Computed values

Crystal  System  Functional  Remark  Net s spin on the atom (in its PAW sphere) [electrons]  Net p spin on the atom (in its PAW sphere) [electrons]  Net d spin on the atom (in its PAW sphere) [electrons]
InGaZnO₄ in a low-density amorphous state at 5.53 g/cm³  Zn atom (neighbours O at 1.85, 1.90 and 1.93 Å; nearest metal Ga at 3.01 Å; 2.41 Å from the defect) at an O vacancy holding one H (charge 0; as H on metal; the missing O was bonded to 2 In and 1 Zn; nearest metals In at 1.9 Å, In at 2.3 Å, Zn at 2.4 Å, In at 3.2 Å and Zn at 3.3 Å)  r2SCAN  a learned potential made the glass; this form is never the stable one in HSE06  0.000  0.003  0.005